electron-induced heterolytic cleavage TiF2(OH) → TiF(OH)⁺ + F⁻ in the gas phase; PBE0-D3(BJ)//ωB97X-D3(BJ) (remark: not checked against measurements); thermochemical threshold E_th(0 K): 10.31 eV